DFT results

Ni3Fe2Cu3 (Cmmm); PET-OMat-S (machine-learned potential) (remark: doubtful: the cell and its end members may not have kept one structure); energy of mixing from Ni3Cu5 and Ni3Fe5 in the Cmmm structure 40.99 meV/atom